Simulation summary

[r2SCAN+rVV10] CsKS3 in Cmc21: closest S–S contact distance = 2.09 Å, first-neighbor distance r(K–S) = 3.16 Å, first-neighbor distance r(Cs–S) = 3.41 Å
[r2SCAN] TiNbMoIr in F-43m: first-neighbor distance r(Nb–Mo) = 2.73 Å, first-neighbor distance r(Ti–Ir) = 2.73 Å, first-neighbor distance r(Ti–Mo) = 2.73 Å
[r2SCAN] LaRh3Bi in Imma: first-neighbor distance r(La–Rh) = 2.68 Å, first-neighbor distance r(Rh–Bi) = 2.70 Å
[r2SCAN] CsTl(NO3)2 in C2/c: first-neighbor distance r(N–O) = 1.25 Å, first-neighbor distance r(Tl–O) = 2.84 Å, first-neighbor distance r(Cs–O) = 3.18 Å